Q: What does r2SCAN+rVV10 give for a surface Hf atom (bonded to 7 O, and to O of the adsorbate; 1.8 Å below the adsorbate-free surface's top heavy atom) beside adsorbed atomic O on hydroxylated m-HfO₂(-111) slab with 2.3 singly coordinated and 2.3 bridge-bonded OH groups per nm² of surface (coverage 0.76 per nm²)?
A: The min. Hf-O bond distance is 2.04 angstrom, the longest Hf–O bond length is 2.42 angstrom and the length of the Hf-O bond to the adsorbed species is 2.33 angstrom.